HSE06 on r2SCAN geometries predicts that an O atom (bonded to 1 In, 2 Ga and 1 Zn; to 1 In and 2 Ga without the defect; 3.03 Å from the defect) at an O vacancy (charge +2; the missing O was bonded to 1 In and 2 Ga; nearest metals In at 2.5 Å, Ga at 2.6 Å, Ga at 2.8 Å, Zn at 3.3 Å and Zn at 3.3 Å) in amorphous InGaZnO4 with a low mass density of 4.75 g cm⁻³ (remark: such values missed their lab check; a learned potential made the glass) has a quadrupole coupling C_Q of ¹⁷O of -4.02 MHz.